Computed values

Formula	System	Functional	Remark	Nearest O neighbour distance from the Cu solute [Å]	Nearest Si neighbour distance from the Cu solute [Å]	Nearest Co neighbour distance from the Cu solute [Å]	Bader charge of the Cu solute [e]	Voronoi cell volume of the Cu solute [Å3]
Cu substituting for Co at the coincidence interface of B20 CoSi(001) with O-terminated α-quartz SiO2(0001)	most stable site, one solute atom per 1.54 nm², matched at 8:7 surface cells, rotated by 0°, SiO2 strained by 2.9% and 1.8%	DFT-r2SCAN	an idealized interface, with no sites tried inside the SiO2; the partner has distorted; r2SCAN probably overstates its magnetism; the host has moments that may be an artifact; the interface was relaxed in a higher electronic state	2.30	2.37	2.57	0.13	15.0